Q: What does hybrid DFT (HSE06) give for Pb9Sb8S21 [C2/c] (+3.38% shear strain between [100] and [010])?
A: The mean distance to the nearest neighbour is 2.536 Å, the shortest distance from S to its first shell of neighbours is 2.394 Å and the longest distance from S to its first shell of neighbours is 3.309 Å.